First-principles data

PBEsol predicts that the (11-20) face of ordered CdSe0.5Te0.5 (P3m1, No. 156) (4.5 Å film) has an IP of 5.76 eV. LDA predicts that RuAsP (Pmn2_1, No. 31) has a hole eff. mass (directional harmonic avg.) of 0.888 m_e. LAK predicts that the (010) surface of AlB3N3P (Cm) (7.0 Å film) has an electron affinity χ of 3.92 eV. LDA gives PtNiSiGe (P2_1, No. 4) an a of 5.387 Å, a cell length b of 5.822 Å, a c of 7.038 Å, a volumetric mass density of 10.67 g/cm^3, an average nearest-neighbour interatomic distance of 2.349 Å and a conventional-cell β of 90.06 deg. PBE gives a Bi(Te) center (site 1 of 2) in ordered W0.25Mo0.75Se1.5Te0.5 (P3m1, No. 156) (1 in 6) a theoretical largest spacing between adjacent energy levels near the Fermi level of 0.377 eV and a theoretical E_gap (HOMO-LUMO) of 0.000 eV. PBEsol gives a (0001) surface slab of MgAl2 (about 7 Å thick ({111} on the underlying cubic axes), with In for the outermost Al) (remark: doubtful) a work function of 3.77 eV. LAK predicts that the (0 1 0) face of ordered Sn0.5Si0.5O2 (Pc, No. 7) (10.7 Å film) (remark: doubtful: it includes the strain energy of another functional's geometry) has a surface energy σ of 0.94 J/m2. PBE+D3(BJ) predicts that Lu substituting for Hf in 1T-HfS2 (P-3m1) (under +3% of biaxial strain in the (0001) plane, 1 in 9) (remark: doubtful) has a net spin magnetic moment per cell of 0.456 μB and a largest on-site spin moment of 0.021 μB. r2SCAN predicts that a Pt(Au) center in AuLi3 (Fm-3m, No. 225) (1 in 8) (remark: doubtful: it includes the strain energy of another functional's geometry) has a substitution energy E_sub of -0.15 eV. PBEsol gives Cs2AgAuO2 (Fmmm, No. 69) (remark: doubtful) a hole eff. mass (directional harmonic avg.) of 3.321 m_e. LDA predicts that an Al(As)× center in Ti4AlC2As (P-6m2, No. 187) (32-atom cell) has a N(E) within ~0.4 eV of E_F of 0.449 states/eV per atom. PBE gives vanadium incorporated on the Cr sublattice in rocksalt CrC (1 in 16) a N(E) within ~0.4 eV of E_F of 0.828 states/eV per atom, a degree of spin polarisation around E_F of 44.17 %, a net spin magnetic moment per cell of 20.41 μB and a largest on-site spin moment of 1.311 μB. LDA gives the (0 0 1) face of θ-Al2O3 (C2/m, No. 12) (16.3 Å film) an average nearest-neighbour interatomic distance of 1.761 Å, a slab thickness d between the centres of the outermost atoms of 15.25 Å and a closest atom–atom distance of 1.696 Å. PET-OMat-S (machine-learned potential) predicts that the (1 0 0) face of MnFe6 (C2/m, No. 12) (13.1 Å film) has a surface energy σ of 2.79 J/m2. B3LYP gives a v(Al)× center in CuAlTi2O6 (R3, No. 146) (40-atom cell) a theoretical largest spacing between adjacent energy levels near the Fermi level of 1.260 eV, a theoretical E_gap (HOMO-LUMO) of 0.902 eV, a net spin magnetic moment per cell of 3 μB and a largest on-site spin moment of 0.741 μB. PET-OMat-S (machine-learned potential) gives Sn2Si4C3Ge3 (Cm, No. 8) a V/N of 17.4 Å^3/atom. HSE06@PBE gives the (1 1 0) face of InP (16.9 Å film) a theoretical smallest direct gap of 1.499 eV. Measurements on bulk InP (cubic (-43m), F-43m) find a band gap of 1.35 eV. PBE predicts that the (1 0 1) face of RuNiSi4 (P4/mmm, No. 123) (9.5 Å film) has a N(E) within ~0.2 eV of E_F of 0.526 states/eV per atom. PET-OMat-S (machine-learned potential) predicts that an Al(Ge) center (6-fold site) in Ge2SiN4 (Imma, No. 74) (1 in 8) has a substitution energy E_sub of -1.74 eV. MACE-MPA-0 (machine-learned potential) predicts that the (100) surface of MoGeSi (Pmn21) (5.0 Å film) has a surface energy σ of 1.96 J/m2. Stillinger-Weber (force field) predicts that the (0 1 0) face of Cd3S2Se (Imm2, No. 44) (18.8 Å film) has a surface energy σ of 0.90 J/m2. PBEsol gives Ru2PtNi (Cm, No. 8) a N(E) within ~0.2 eV of E_F of 1.132 states/eV per atom and a ⟨v_F⟩ of 3.477 10⁵ m/s. PBE predicts that HfSnS4 (P-421m) has a N(E) within ~0.4 eV of E_F of 0.226 states/eV per atom. PBE gives AgInSn (P3m1) a min. optical phonon freq. at Γ (imag. as negative) of 41.09 cm-1.